DFT results

| Compound | System | Method | Remark | Stable charge with the Fermi level at the VBM of amorphous In3GaZn2O8 [e] | Stable charge with the Fermi level at the CBM of amorphous In3GaZn2O8 [e] |
|---|---|---|---|---|---|
| substitutional gallium (Ga_Hf) near the interface in an amorphous HfO2-on-In3GaZn2O8 stack, both layers amorphous | within a-HfO2, 1.2 Å beyond interface 2, first shell of 6 O | HISS | one site in one model; shallow levels aren't counted | 1 | -1 |